Within r2SCAN+rVV10, the etch step Cl(g) → Cl (on the site's own Si), with the surface's Si-Si and Si-Si (the named bond) parted, and Si-Cl formed (the first reaction of Cl• near the Si-Si back bond of (*Si)2SiCl2; once the site has reacted with 1 Cl2) on mono-Cl-terminated Si(111), one Cl per top-layer Si (1.15 nm² slab cell) (remark: this method missed its lab check on barriers; an adsorbed atom starts beneath the surface; another bond may react more easily; includes the strain of a crowded layer; semilocal DFT tends to lower or remove radicals' barriers) is found to have an activation barrier relative to the adsorbed state of 0.28 eV. Within r2SCAN+rVV10, a neutral S atom on Si's site in clean Si(001)-2x1 (in-plane supercell area 2.36 nm²) (remark: this method missed its lab check; includes a rearrangement of the surface; the reference's carrier lies at the surface, so it depends on that one's depth) is found to have a segregation energy from layer 9 to layer 4 (beneath a dimer row), negative if favorable of -1.85 eV. A tin-on-magnesium substitution in B1 MgO (charge +1, spin 1/2, about Oh symmetry, nucleus: Sn with 6 O at 2.18 Å, part of the defect and with the most spin) was studied in PBEsol on HSE06 geometries (remark: this charge is never the stable one), where its atomic spin population (Voronoi partitioning) equals 0.288 electrons. Within ωB97M-V//ωB97X-D3(BJ), the homogeneous gas reaction in which WH3Br2 and SiH4 swap ligands to yield WH4Br and SiH3Br (remark: not checked against measurements; the saddle lies below the separated products; strong spin-orbit coupling is left out) is found to have a Δ‡H at 298 K (doublet PES, referenced to separated reactants) of 63.6 kJ mol⁻¹. tantalum substituted for silicon at the (131) twin boundary in C54-structured TiSi2 (0.73 nm² of boundary area per solute atom, cell axes in order of increasing length a, b, c) was studied in PBEsol (remark: not checked against measurements), where its energy of the solute at its most stable segregation site minus that on a substitutional site in bulk TiSi2 equals -0.99 eV. Within r2SCAN with HSE06 band edges, interstitial Pd in Zn4SeS3 (P-43m) (an ordered alloy) (remark: a lower state may be missing; such peaks were too low in GaN) is found to have a free-to-bound emission peak (radiative electron capture, initial q = +1) of 1.40 eV. Pd on In's site in bixbyite In2O3 (Ia-3) (charge 0, spin 1/2, on the In site with 6 O at a mean 2.18 Å, about Ci symmetry, nucleus: O with 1 Pd at 2.06 Å and 3 In at 2.18 to 2.24 Å, 2.06 Å from the atom with the most spin, mean of 2 alike) was studied in r2SCAN on HSE06 geometries, where its ¹⁷O quadrupolar coupling constant C_Q equals -4.36 MHz and its atomic spin population (Voronoi partitioning) equals 0.012 electrons. K on Ge's site in Ge4SeS3 (P-1) (an ordered alloy, on the 2i site with 3 S neighbours at a mean 2.44 Å, with the pure elements as reservoirs) was studied in r2SCAN+rVV10 with HSE06 band edges (remark: not checked against measurements), where its defect formation enthalpy with the Fermi energy at midgap equals -2.06 eV and its favoured charge state with the Fermi energy at the middle of the band gap equals -1 e. The etch reaction LaCl3(s) + 2 HBr(g) → LaClBr2(g) + 2 HCl(g) of bulk LaCl3 (P63/m) was studied in ωB97M-V//r2SCAN+rVV10 (remark: only r2SCAN+rVV10 has a lab check's verdict), where its overall reaction energy per atom removed equals 3.69 eV. Within r2SCAN molecular dynamics, one impact of a neutral 25 eV F atom on bare Ru(0001) (incident along the normal, on a line that passes 0.77 Å from Ru at the top and 1.30 Å from Ru 2.0 Å below the top, slab at 0 K, depths below the host's highest atom, negative above it) (remark: one trajectory, not a mean) is found to have a slab kinetic energy at 0.5 fs of 0.00 eV, a slab kinetic energy at 4.3 fs of 0.00 eV, a slab kinetic energy at 8 fs of 0.00 eV, a slab kinetic energy at 12.9 fs of 1.71 eV, a slab kinetic energy at 18.4 fs of 7.72 eV and a slab kinetic energy at 23.4 fs of 7.96 eV. the aqueous oxidation of the Si-P bond of SiH2(OH)-PH2 (a cluster model of phosphorus-doped silicon) by H2SO5 (extra explicit H2O: 3, etchant: 1 M and preassociated, oxidation: multistep) was studied in ωB97M-V/C-PCM//B3LYP-D4 (remark: this method missed its lab check), where its Gibbs energy ΔG of the post-reactive complex relative to the reactants at infinite separation (25 °C) equals -420.5 kJ mol⁻¹. Within HSE06 ΔSCF on r2SCAN geometries, a Zn atom (neighbours O at 1.90, 1.97 and 1.99 Å; H at 1.84 Å; nearest metal In at 2.97 Å; 1.84 Å from the defect) at an O vacancy holding two H (charge +2; as one H on metal and a hydroxyl; the missing O was bonded to 3 In and 1 Zn; nearest metals Zn at 1.9 Å, In at 2.1 Å, In at 2.2 Å, Ga at 3.7 Å and In at 3.8 Å) in amorphous indium gallium zinc oxide with an atomic ratio of In:Ga:Zn = 2:1:2 (remark: not checked against measurements; a learned potential made the glass; without the cell's charged background, about 0.2 eV higher per unit of positive charge) is found to have a XPS chemical shift ΔE_b of the Zn 2p level relative to its mean in the defect-free film of 0.73 eV. Within rev-vdW-DF2, the reaction CH3CH2I* → CH2CH2I* + H* on Mo(110) precovered with 2.3 (Cp) per nm² (1.75 nm² cell) (remark: this method missed its lab check on clean surfaces' barriers; any barrier to entering the layer is left out; the saddle is mainly another motion than the bond's breaking; further bonds break past the saddle) is found to have an energy of the activated complex relative to the reactant in the gas phase of -1.18 eV. Within optB88-vdW//rev-vdW-DF2, atomic H adsorbed on Si-terminated tetragonal WSi2(112) precovered with 6.4 I per nm² (1.24 nm² cell) (remark: the same calculation in rev-vdW-DF2 missed its lab check on clean surfaces; the surface itself rearranges) is found to have a ΔE_form, H2(g) reference of -0.20 eV and a ΔE_ads relative to the clean surface (positive = weaker adsorption) of 0.38 eV. The removal of one surface atom as Ti(g) on O/TiN(100) with 16.8 O atoms nm⁻² adsorbed on the originally clean surface (0.71 nm² slab cell) was studied in r2SCAN+rVV10 (remark: not checked against measurements; a rebuilt layer, which a real surface needn't reach; an upper bound; the slab may be too thin), where its removal energy at the easiest site found, with any ligands taken from the surface equals 12.59 eV. The band of the antisymmetric Si-O stretch of O bonded to La and two Si (mixed with the Si-O stretch of O bonded to La and Si; one mode per cell) at the reacting site before the step La-O-H* + Hf(NMe2)4 → La-O-Hf(NMe2)3* + HNMe2 (earlier: LaCp3 binds at O-H and loses Cp as CpH, then H2O replaces the grafted group's Cp with OH, releasing CpH (twice)) on hydroxylated α-cristobalite SiO2(101) (single silanols, 4.9 OH/nm²) (1.6 nm² per periodic cell) was studied in r2SCAN+rVV10 (remark: such values missed their lab check in r2SCAN+rVV10; other bonds also changed, which the equation doesn't show), where its ω_harm equals 1050 cm^-1 and its harmonic vibrational frequency upon H-to-D isotopic substitution equals 1048 cm^-1. A defect pair of a lithium-on-aluminum substitution and a calcium-on-aluminum substitution in wurtzite AlN (charge 0, spin 1/2, about C1 symmetry, nucleus: N with 1 N at 1.39 Å, 2 Al at 1.95 to 1.96 Å and 1 Li at 1.96 Å, 1.39 Å from the atom with the most spin) was studied in r2SCAN on HSE06 geometries, where its e²Qq/h (¹⁴N) equals -4.33 MHz and its atomic spin population (Voronoi partitioning) equals 0.390 electrons. Within PBE0-D3(BJ)/SMD//B3LYP-D4, the solution-phase reaction H3PO4 + In(OH)2(OInF2(H2O))(H2O) → P(O)(OH)2(OInF2(H2O)) + In(OH)3(H2O) (solvent: water) (undissociated solutes at 1 mol L⁻¹ in pure water, no explicit solvent molecules) (remark: checked against only a few measurements) is found to have a ΔG_rxn at 25 °C of 7.0 kJ mol⁻¹. Within transition-state theory with Eckart tunneling on r2SCAN-D4//ωB97X-D3(BJ), the gas-phase oxidative addition Ir(MeCp) + H2S → IrH(MeCp)(SH) (remark: the same calculation in ωB97M-V missed its lab check on rates; in ωB97M-V at 300 °C it's limited by collisions, so only an upper bound; needs a change of spin, so may be far slower; overstated, as the saddle lies below the reactants; may be far slower at low pressure; strong spin-orbit coupling is left out) is found to have a decadic logarithm of the infinite-pressure rate coefficient in cm³ s⁻¹ molecule⁻¹ for the triplet route at 100 °C of -9.4, a decadic logarithm of the infinite-pressure rate coefficient in cm³ s⁻¹ molecule⁻¹ for the triplet route at 200 °C of -9.3, a decadic logarithm of the infinite-pressure rate coefficient in cm³ s⁻¹ molecule⁻¹ for the triplet route at 300 °C of -9.3 and a decadic logarithm of the infinite-pressure rate coefficient in cm³ s⁻¹ molecule⁻¹ for the triplet route at 400 °C of -9.3. Within r2SCAN+rVV10//rev-vdW-DF2, the step in which adsorbed CCHCH2CHCCHCH2CO and adsorbed O react to give adsorbed CCHCH2CHCCHCHCO and adsorbed OH on Pt(111) (remark: the same calculation in rev-vdW-DF2 missed its lab check) is found to have an activation barrier with respect to the separately adsorbed reactants of 1.43 eV. Hg on Ga's site in wurtzite GaN (P63mc) (charge 0, spin 1/2, about Cs symmetry, nucleus: N with 3 Ga at 1.90 to 1.92 Å and 1 Hg at 2.18 Å, 3.59 Å from the atom with the most spin, mean of 2 alike) was studied in r2SCAN on HSE06 geometries, where its e²Qq/h (¹⁴N) equals 0.50 MHz and its atomic spin population (Voronoi partitioning) equals 0.056 electrons. an H interstitial near the Si3N4/GaN(1-100) interface (5.8 Å into the GaN from interface 2, bonded to 1 Ga + 1 N at charge +1, bonded to 3 Ga at charge -1, Fermi level at the VBM of GaN, against H2 molecules) was studied in HISS (remark: one site in one model; not checked against measurements), where its defect formation energy in charge state +1 equals -1.04 eV and its defect formation energy in charge state -1 equals 5.49 eV. Fd-3m diamond containing 1.4×10²¹ cm⁻³ of substitutional Sn (0.781% of all C sites) (periodic dopant array, charge state q = 0, cell fixed to the undoped r2SCAN lattice, local symmetry -43m) was studied in r2SCAN (remark: not checked against measurements), where its ⟨d_NN⟩ around Sn equals 1.872 angstrom, its Sn off-centering distance equals 0.00 angstrom and its mean undoped-host bond length at the substitution site equals 1.541 angstrom. Within LC-ωPBE-D3(BJ)/SMD//B3LYP-D4, aqueous-phase scission of the aluminum–oxygen bond in AlF2(H2O)-OAl(OH)2(H2O) (a molecular model for Al2O3) by HF (microsolvated by 3 extra waters, 1 mol/L etchant, metal binds the entering ligand first) (remark: this method missed its lab check; the metal has fewer neighbors than in many solids, so may react far more easily than its film; the metal may hold too few waters; ωB97M-V's barriers on metals are below measured ones; forms with a further bridge, which can be much lower, were left out) is found to have a Gibbs free energy barrier at 25 °C (largest rise from the reactants or any preceding minimum) of 38.0 kJ mol⁻¹ and a log10 of the Eyring rate constant per bond (s⁻¹) at 25 °C and 1 M etchant of 6.1.